DFT results

AlGaN2 (Pmc21), (010)-oriented surface, t_film = 10.9 Å
functional: PBE+D3(BJ)
electron affinity χ: 3.50 eV

Mo2SSe3 (P3m1), neutral F interstitial, 24-atom cell
functional: PBE+D3(BJ)
calculated maximum bandgap in the neighbourhood of the Fermi energy: 0.350 eV
calculated HOMO-LUMO gap: 0.000 eV

PtPd3Si4 (Cmc21)
functional: GGA-PBEsol
formation energy per atom: -0.65 eV/atom

BrLiO4, S-on-Br substitution (S_Br) in a sheet, 1/4 substitution
functional: GGA-PBEsol
valence band maximum below the vacuum level: 8.24 eV

wurtzite MgTe (P63mc), (10-10) surface, 15.8 Å film
functional: HSE06@PBE
electron affinity χ: 3.06 eV

hexagonal La2O3 (P-3m1), F substituting for O (4-fold site), 1 in 18
functional: r²SCAN
substitution energy E_sub: 0.93 eV

CSTiZr (R3m), (11-20)-oriented surface, t_film = 6.7 Å
functional: vdW-DF-cx
electron work function: 3.21 eV

LaZn2 (Fd-3m), Al-on-Zn substitution (Al_Zn), x_Al = 6.25%
functional: BLYP
density of states within about 0.4 eV of the Fermi energy: 0.729 states/eV per atom

Ge3N8Si2Sn (Pm)
functional: GLLB-SC
remark: doubtful
harmonic mean of the directional hole effective masses: 1.896 m0

C2NbSi (P63mc), Al-on-Si substitution (Al_Si), 1/8 substitution
functional: GGA-PBE
density of states within about 0.4 eV of the Fermi energy: 0.378 states/eV per atom

beta-As2BaZn2, neutral antisite Zn on the As sublattice (Zn_As), periodic cell with 25 atoms
functional: GGA-PBEsol
mean outward relaxation of the nearest neighbours around the defect: -0.196 angstrom
max. displacement of host atoms: 0.324 angstrom

GaAl4P4As (R3m), (11-20) surface, 7.8 Å film
functional: SCAN
electron affinity χ: 4.23 eV